compound & symmetry & system & theory & remark & result \\
\hline
SnWO5 & I4mm & at 12 GPa & LDA & - & mean electron mass 1.11 electron masses \\
Cu2CdTiS4 & I-42m & -2.25% biaxial strain in the (110) plane, other dimensions held & PET-MAD-S 1.6 (machine-learned potential) & without LO-TO splitting & top optical phonon 423 cm⁻¹ \\